First-principles data

crystal; symmetry; system; theory; remark; result
stannite Cu2CdSiTe4; I-42m; +1.5% biaxial strain in the (001) plane; DFT-r2SCAN; -; "strain energy 2.485 meV per atom; half-trace of the in-plane stress tensor (compression negative) 0.931 GPa"
GaIn3Mg2O8; R-3m, No. 166; -3.6% biaxial strain parallel to (11-20); MACE-MPA-0 (machine-learned potential); -; "strain energy 25.06 meV per atom; half-trace of the in-plane stress tensor (compression negative) -8.998 GPa"
MoTiGe2Si2; Amm2, No. 38; +2% [001] uniaxial strain; CHGNet 0.3.0 (machine-learned potential); -; "strain energy 1.750 meV per atom; σ_uniaxial (tensile > 0) 1.287 GPa"
AlZn2MgCa; I-4m2, No. 119; -1.5% biaxial strain parallel to (001); r2SCAN+D3(BJ)-ATM; doubtful; strain energy 2.830 meV per atom
Cs3PS3; R3m, No. 160; uniaxial ε_[1-100] = +1.5%, ε⊥ = 0; DFT-PBEsol; -; "strain energy 0.439 meV per atom; σ_uniaxial (tensile > 0) 0.281 GPa"
PtS2; R-3m, No. 166; -1.2% biaxial strain parallel to (0001); r2SCAN+D3(BJ); -; "strain energy 3.911 meV per atom; half-trace of the in-plane stress tensor (compression negative) -2.719 GPa"
PdPtTa2; Cmmm, No. 65; +1.5% biaxial strain parallel to (001); DFT-HSE06; doubtful; strain energy 11.50 meV per atom
ordered MgS0.25Se0.75; Pm-3m, No. 221; +1.6% [110] uniaxial strain; BLYP; -; "strain energy 1.762 meV per atom; σ_uniaxial (tensile > 0) 1.635 GPa"
cubic CdSe; F-43m, No. 216; -1.5% biaxial strain parallel to (111); WC; -; "strain energy 3.324 meV per atom; half-trace of the in-plane stress tensor (compression negative) -1.260 GPa"
Cu4Pd; I4/m, No. 87; uniaxial ε_[001] = +2.25%, ε⊥ = 0; MEAM (force field); -; "strain energy 3.506 meV per atom; σ_uniaxial (tensile > 0) 4.090 GPa"
CdHOBr; P63mc, No. 186; biaxially strained by +4.5% in the (0001) plane, cell otherwise fixed; SevenNet-0+D3(BJ) (machine-learned potential); -; "strain energy 21.49 meV per atom; half-trace of the in-plane stress tensor (compression negative) 4.230 GPa"
Al2NP; R3m, No. 160; -1.5% biaxial strain parallel to (0001); N12; -; "strain energy 4.721 meV per atom; half-trace of the in-plane stress tensor (compression negative) -3.545 GPa"
ZnMg2O3; Cc, No. 9; +2.4% biaxial strain parallel to (001); DFT-r2SCAN; -; "strain energy 10.88 meV per atom; half-trace of the in-plane stress tensor (compression negative) 5.986 GPa"
HfCdN2; R-3m, No. 166; -1.6% biaxial strain parallel to (0001); PET-OMat-S (machine-learned potential); -; "strain energy 9.165 meV per atom; half-trace of the in-plane stress tensor (compression negative) -7.326 GPa"
NaLiZrSe3; C2/m; +1.6% biaxial strain in the (001) plane, other dimensions held; DFT-r2SCAN; -; "strain energy 3.781 meV per atom; half-trace of the in-plane stress tensor (compression negative) 1.628 GPa"
Zn2Ge2P3Sb; C2, No. 5; -3.6% [010] uniaxial strain; DFT-PBEsol; -; "strain energy 6.775 meV per atom; σ_uniaxial (tensile > 0) -2.691 GPa"